{"compound": "In3AlAs4", "space_group": "P-43m, #215", "system": "O-for-As substitution, ordered alloy, chemical potentials referenced to the elemental phases", "method": "HSE06", "remark": "not checked against measurements", "defect formation energy at mid-gap [eV]": -0.95, "ground-state defect charge for E_F − E_V = E_g/2 [e]": 1, "E_f(q = +1, E_F = E_VBM) [eV]": -1.47, "E_f(q = -1, E_F = E_VBM) [eV]": 0.11}
{"compound": "amorphous InGaZnO_x (In/Ga/Zn molar ratio 1/3/2)", "system": "O atom (bonded to 1 In and 2 Ga at 1.81 to 2.09 Å), defect-free, melt-quenched sample 4", "method": "r2SCAN", "remark": "such values missed their lab check; a learned potential made the glass", "NQCC C_Q for ¹⁷O [MHz]": 5.91, "η_Q": 0.46}
{"compound": "oxygen-deficient La-doped rutile TiO2 (2 Ti-site La and 1 O vacancy in 12 f.u.)", "system": "lowest in energy of the configurations sampled, zero-stress P1 structure, undistorted rutile axes a ≤ b, monodomain at 0 K with strain held fixed", "method": "PBEsol", "remark": "the same calculation in r2SCAN+rVV10 missed its lab check; the rutile cell is probably only metastable; the rutile cell is partly reconstructed; the rutile cell can't hold a distortion that may lower it; the cell is polar, so this may be a frozen ferroelectric's response; undoped rutile TiO2 comes out much too soft", "ΔD/(ε_0 ΔE) along b between E = ±1 MV/cm": 69.7, "P_ind along b (E = 1 MV/cm, stiffer sense) [μC/cm²]": 6.07, "energy storage density at 1 MV/cm along b, in the stiffer direction [J/cm³]": 3.01, "field-induced polarization at 1 MV/cm along b in the softer sense [μC/cm²]": 6.10, "stored energy density U under an electric field of 1 MV/cm in the more polarizable sense along b [J/cm³]": 3.02}
{"compound": "amorphous InGaZnO_x (In/Ga/Zn molar ratio 5/1/6)", "system": "O atom (bonded to 1 In and 3 Zn; 2.64 Å from the defect) at an O vacancy holding two H (charge 0; as two H on metals; the missing O was bonded to 1 In and 3 Zn; nearest metals Zn at 1.9 Å, Zn at 1.9 Å, In at 2.1 Å, Zn at 2.2 Å and In at 3.6 Å)", "method": "r2SCAN", "remark": "such values missed their lab check; a learned potential made the glass", "NQCC C_Q for ¹⁷O [MHz]": 4.43, "η_Q": 0.46}
{"compound": "Ce-doped orthorhombic Pbcn HfO2 with 6.25% of cation sites doped", "system": "-3% biaxial strain relative to the polar phase's (001) plane, lowest-energy orientation for this phase, one Hf30Ce2O64 SQS cell", "method": "r2SCAN", "remark": "not checked against measurements", "film energy relative to the polar orthorhombic phase (Pca2_1) film [meV per formula unit]": -44.4}
{"compound": "non-crystalline Ga-Zn oxide of metal composition Ga:Zn = 1:2", "system": "84 O atoms, defect-free, melt-quenched sample 1", "method": "r2SCAN", "remark": "such values missed their lab check; a learned potential made the glass", "mean abs(C_Q) of O-17 over all sites [MHz]": 3.60, "⟨abs(C_Q)⟩ of ¹⁷O over the 40 sites with 3 metal–O bonds each [MHz]": 4.60, "⟨abs(C_Q)⟩ of ¹⁷O over the 44 sites with 4 metal–O bonds each [MHz]": 2.69}
{"compound": "the aqueous reaction H2O2 + GeH(OH)(GeH3)2 → H2O + Ge(OH)2(GeH3)2", "system": "undissociated molecules at 1 mol/L in pure water, no explicit solvent", "method": "ωB97M-V/SMD//B3LYP-D4", "remark": "checked against only a few measurements", "G(products) − G(reactants) at 25 °C [kJ/mol]": -376.1, "E_el(products) − E_el(reactants) [kJ/mol]": -393.0}
{"compound": "O vacancy with added N near the interface of amorphous HfO2 on monolayer WSe2", "system": "a-HfO2 side of interface 1, d = 2.0 Å", "method": "r2SCAN+rVV10", "remark": "one site in one model; one charge is only metastable; the same calculation in HSE06 missed its lab check", "ε(0/-1) − E_VBM (monolayer WSe2) [eV]": -0.39}
{"compound": "amorphous In-Ga-Zn oxide (In:Ga:Zn = 3:1:1)", "system": "O atom (bonded to 3 In and 1 Ga; 2.88 Å from the defect) at interstitial H (charge +1; as a hydroxyl; nearest metals In at 2.4 Å, In at 2.5 Å, In at 2.6 Å, Ga at 3.1 Å and In at 3.1 Å)", "method": "r2SCAN", "remark": "such values missed their lab check; a learned potential made the glass", "NQCC C_Q for ¹⁷O [MHz]": -3.21, "η_Q": 0.33}
{"compound": "amorphous InGaZnO_x (In/Ga/Zn molar ratio 2/1/1)", "system": "Ga atom (bonded to 4 O; 3.97 Å from the defect) at an O vacancy holding two H (charge +2; as one H on metal and a hydroxyl; the missing O was bonded to 1 In, 1 Ga and 1 Zn; nearest metals Ga at 1.8 Å, Zn at 2.1 Å, In at 2.1 Å, Ga at 3.0 Å and Zn at 3.6 Å)", "method": "r2SCAN", "remark": "not checked against measurements; a learned potential made the glass; includes a lasting rearrangement of the glass; without the cell's charged background, about 0.2 eV higher per unit of positive charge; with the core hole its sign may differ", "initial-state Ga 1s binding energy relative to the average for gallium in the defect-free film [eV]": 0.28, "initial-state ΔBE(Ga 1s) vs. the same atom without the defect [eV]": 0.06}
{"compound": "bare NiSi(010), in the setting Pnma, whose b is the shortest axis", "system": "Cl atom (bonded to Si, and to Si of the surface) of intact adsorbed SiCl4, coverage 0.89 per nm²", "method": "r2SCAN ΔSCF on r2SCAN+rVV10 geometries", "remark": "not checked against measurements; the thin slab distorts; the surface is metastable, as it has a lower form; at best metastable, as a reacted form is lower", "Cl 2p3/2 core-level shift (CLS) from Cl bound to Si in gas-phase SiCl4 after conversion to the vacuum scale by adding the adsorbate-free surface's work function [eV]": -2.29, "Cl 2p3/2 BE shift, initial-state part (adsorbate-free surface WF added, reference: Cl bonded to Si in gas-phase SiCl4) [eV]": 0.68, "final-state component ΔE_final of the Cl 2p3/2 shift from Cl bonded to Si in SiCl4 gas, after addition of the work function of the surface without adsorbate [eV]": -2.97}
{"compound": "gas-phase pre-insertion complex of Al(CH3)2Cl and SiCl2 leading to Al(SiCl3)(CH3)2", "system": "calculated as a singlet", "method": "ωB97X-D3(BJ)", "d(Al–Cl) for the bond broken by the reaction [Å]": 2.31, "aluminum-chlorine bond order from Mayer analysis for the bond that the reaction breaks": 0.60, "Al–Si separation for the bond created by the reaction [Å]": 3.29, "Mayer bond order of the new Al–Si bond made by the reaction": 0.02, "Si–Cl separation for the bond created by the reaction [Å]": 2.33, "Mayer bond order of the new Si–Cl bond made by the reaction": 0.68}
{"compound": "clean Ru(0001) surface", "system": "H2 adsorbed on a full inhibitor layer of methanesulfonic acid (bound by MeSO3H → CH3SO3* + ½ H2; 5.7 per nm²), simulation cell cross-section 1.57 nm²", "method": "transition-state theory on rev-vdW-DF2//r2SCAN+rVV10", "remark": "r2SCAN+rVV10 missed its lab check on layers' densities and losses; the reference surface relaxed to a lower form", "Arrhenius activation energy E_a,des for desorption of the intact molecule, T = 250 °C [eV]": 0.51, "log10 k_des (k_des in s⁻¹) for desorption of the intact molecule at 150 °C": 8.7, "log10 k_des (k_des in s⁻¹) for desorption of the intact molecule at 250 °C": 9.9, "log10 k_des (k_des in s⁻¹) for desorption of the intact molecule at 350 °C": 10.7, "log10 k_des (k_des in s⁻¹) for desorption of the intact molecule at 450 °C": 11.2}
{"compound": "vacancy-compensated Fe-doped Hf0.5Zr0.5O2 (monoclinic, P21/c) with 18.8% Fe on cation sites and 4.69% vacancies on O sites", "system": "fully relaxed, single Hf13Zr13Fe6O61 SQS", "method": "r2SCAN", "remark": "not checked against measurements; an electronic state is unsure", "shortest pseudocubic lattice parameter [Å]": 5.128, "intermediate pseudo-cubic cell parameter [Å]": 5.142, "max(a_pc, b_pc, c_pc) [Å]": 5.298}
{"compound": "5-layer WSe2 with AbA BcB AbA BcB AbA stacking", "system": "stacking notation starts at the bottom, capitals mark anions", "method": "LDA", "remark": "not checked against measurements", "lattice constant a (taken from the isolated layer and kept fixed) [Å]": 3.252, "electrostatic potential offset between vacuum plateaus (top minus bottom) [mV]": 0.0, "vertical electric polarisation P_2D (upwards taken as positive) [pC/m]": 0.000}
{"compound": "amorphous InGaZnO_x (In/Ga/Zn molar ratio 1/1/4)", "system": "metal atom (of those within 4 Å) whose 1s level changes most at an O vacancy (charge +2)", "method": "r2SCAN ΔSCF", "remark": "not checked against measurements; a learned potential made the glass; some sites include a lasting rearrangement of the glass", "site-to-site variation (1σ) in the In 3d core-level shift across the 4 sites where the atom in question is In [eV]": 0.10, "site-to-site variation (1σ) in the Zn 2p core-level shift across the 11 sites where the atom in question is Zn [eV]": 0.34}
{"compound": "bare Ta(110) surface", "system": "ordered monolayer of the carboxylic acid C19H38O2 (R-COOH → RCOO* + ½ H2, R = octadecyl), packing density 3.72 molecules/nm², 2 per supercell", "method": "rev-vdW-DF2", "remark": "this kind of calculation missed its lab check; such changes were mostly too negative; a carboxylate has bent over, and binds through its carbon too", "work function shift relative to the uncoated surface [eV]": -1.78}
{"compound": "monoclinic ZrO2", "space_group": "P21/c, #14", "system": "pair made of an O vacancy defect and H in an interstitial position, charge -1, at a 4-fold site of O, C1 symmetry, local vibrational mode: the 2nd highest of 2", "method": "r2SCAN", "remark": "the structure may be metastable in r2SCAN", "harmonic vibrational frequency [cm^-1]": 1078, "vibrational wavenumber in the harmonic approximation using a cell with 72 sites and a single k point [cm^-1]": 1070, "harmonic vibrational frequency with ¹⁸O substituted for ¹⁶O at an O site 2.32 Å from the defect H atom [cm^-1]": 1077}
{"compound": "amorphous SiO2 with 4.1 OH per nm²", "system": "reaction [C4H10O2Si]H* + Ru(EtCp)2 → [C4H10O2Si]Ru(EtCp)* + EtCpH (Ru(EtCp)2 = bis(ethylcyclopentadienyl)ruthenium) at a full inhibitor layer of butyltrihydroxysilane (bound by Si(nBu)(OH)3 + H* → SiC4H11O2* + H2O; 2.8 per nm²), 1.45 nm² cell, gas at 10 Pa", "method": "transition-state theory on r2SCAN+rVV10", "remark": "not checked against measurements; one patch of a glass that a learned potential made; the slab has a lower form; with estimated vibrations", "Arrhenius E_a of the reaction from the adsorbed state at 250 °C [eV]": 1.98, "log10 of the prefactor of the reaction from the adsorbed state in s⁻¹ at 250 °C": 11.1, "lg(k/s⁻¹) for the reaction starting from the adsorbed state, 250 °C": -8.0, "log10 of the rate constant of the reverse reaction in s⁻¹ at 250 °C": 4.8, "E_a,des of the gaseous product at 250 °C (Arrhenius) [eV]": 1.48, "lg(A/s⁻¹), desorption of the gaseous product, T = 250 °C": 17.7}
{"compound": "a single Ag adatom on Pd(100)", "method": "transition-state theory on r2SCAN+rVV10 with PBEsol's prefactor", "remark": "this method missed its lab check on barriers; the slab's magnetism may be an artefact", "adatom hop rate per path along the easy diffusion direction at 25 °C [s⁻¹]": 2700, "adatom hop rate per path along the easy diffusion direction at 100 °C [s⁻¹]": 170000, "adatom hop rate per path along the easy diffusion direction at 250 °C [s⁻¹]": 2e+07, "adatom hop rate per path along the easy diffusion direction at 400 °C [s⁻¹]": 2.7e+08}
{"compound": "ionizing collision of an electron with a free SnCl2(NH2)2 molecule producing SnCl(NH2)2 + Cl⁺ + 2e", "method": "B2GP-PLYP-D3(BJ)//ωB97X-D3(BJ)", "remark": "not checked against measurements", "thermochemical onset at 0 K [eV]": 16.61}
{"compound": "C on O's site with added H near the interface of amorphous SiO2 on amorphous InGaZnO4 (model 2)", "system": "a-SiO2 side of interface 1, d = 1.7 Å", "method": "r2SCAN", "remark": "one site in one model; the passivant doesn't stay bonded at the defect; its depth differs with its charge; not checked against measurements", "binding energy of H relative to a free H atom (positive if bound), charge state +2 before and after binding [eV]": 3.29}
{"compound": "amorphous InGaZnO_x (In/Ga/Zn molar ratio 1/2/1)", "system": "O atom (of a hydroxyl; neighbours In at 2.21 Å (which has 6 O), In at 2.25 Å (5 O); H at 0.977 Å; 0.98 Å from the defect) at interstitial H (charge +1; as a hydroxyl; nearest metals Ga at 2.4 Å, In at 2.6 Å, In at 2.7 Å, In at 2.9 Å and In at 3.0 Å), convolved with a 1 eV broadening function, energies calibrated on the observed peak of ZnO", "method": "r2SCAN with a full core hole", "remark": "not checked against measurements; a learned potential made the glass", "O K-edge XANES peak height (absolute cross section, peak 1 of 3) [Mb]": 1.04, "σ_peak (O K-edge, 2nd of 3 peaks) [Mb]": 1.02, "photoabsorption cross-section σ at the 3rd of 3 O K-edge peaks [Mb]": 1.05}
{"compound": "NiSi2", "space_group": "Fm-3m, #225", "system": "Si vacancy defect", "method": "PBEsol", "remark": "the same calculation in r2SCAN missed its lab check on diffusion in compounds; which defect holds an off-stoichiometry is unsure", "diffusion activation energy Q, E_f + E_m, stoichiometric composition at 300 °C [eV]": 2.02}
{"compound": "Al3Sc", "space_group": "Pm-3m, #221", "system": "native Al interstitial, non-split, open-site interstitial, lowest E_f of those found", "method": "RPBE + dilute-defect thermodynamics with r2SCAN vibrations", "remark": "not checked against measurements", "log10 of the equilibrium defect site fraction (per lattice site) at 400 °C, on-stoichiometry": -17.9, "lg c_d at thermal equilibrium, 400 °C, +0.2 at.% Al off stoichiometry, c_d per lattice site": -16.0, "lg c_d at thermal equilibrium, 400 °C, +0.2 at.% Sc off stoichiometry, c_d per lattice site": -19.8}
{"compound": "gas-phase reaction GeMe3(NSi2H6) → GeMe3 + NSi2H6", "system": "NSi2H6: disilylamido", "method": "ωB97M(2)//PBE0-D3(BJ)", "remark": "not checked against measurements", "bond-breaking enthalpy at 298 K [kJ/mol]": 418.0}
{"compound": "F⁻ formation from gaseous RuO3F2 by electron-induced ion-pair dissociation, leaving RuO3F⁺", "method": "CCSD(T)//ωB97X-D3(BJ)", "remark": "not checked against measurements; some of this molecule's thresholds have a large triples correction", "thermochemical onset at 0 K [eV]": 8.42}
{"compound": "MFM capacitor at V = 0 (film: Pca21 ZrO2 (111), both electrodes: WN (0001) with N termination)", "system": "single-domain slab with 6 cation planes, WN in the NiAs structure strained to fit it, atomically abrupt interfaces, polarization measured from the cubic fluorite structure", "method": "TASK on r2SCAN+rVV10 geometries", "remark": "the same calculation in HSE06 missed its lab check; an electrode reconstructed", "electron Schottky barrier height with polarization pointing away from the interface [eV]": 4.27, "E_C − E_F at the interface that the polarisation points towards [eV]": 3.22, "E_F − E_V at the interface that the polarisation points away from [eV]": 0.73, "Schottky barrier for holes Φ_Bp (P toward the contact) [eV]": 1.78}
{"compound": "O⁻ formation from gaseous SbOF3 by electron-induced ion-pair dissociation, leaving SbF3⁺", "method": "PBE0-D3(BJ)//ωB97X-D3(BJ)", "remark": "not checked against measurements", "thermochemical onset at 0 K [eV]": 12.32}
{"compound": "reaction CoCp(CO)2* → Co(CO)2* + (Cp)* on Si-terminated CoSi2(111)", "method": "optB88-vdW//rev-vdW-DF2", "remark": "this method puts whole depositions too far uphill", "surface reaction energy ΔE, each adsorbate in its own cell [eV]": -0.71}
{"compound": "gas-phase dissociation AsCl2(NHtBu) → AsCl2 + NHtBu", "method": "B2GP-PLYP-D3(BJ)//ωB97X-D3(BJ)", "remark": "not checked against measurements", "bond dissociation energy at 0 K [eV]": 2.85}
{"compound": "baddeleyite-type HfO2", "system": "pair made of a Sn-for-Hf substitution and an O vacancy defect, charge +1, spin 1/2, on the O site with 3 Hf at a mean 2.08 Å, about C1 symmetry, nucleus: O with 3 Hf at 2.06 to 2.09 Å, 3.54 Å from the atom with the most spin", "method": "DD-PBE0 on HSE06 geometries", "remark": "this charge is never the stable one; the sign means little, as η is near 1", "¹⁷O quadrupole coupling constant [MHz]": 0.86}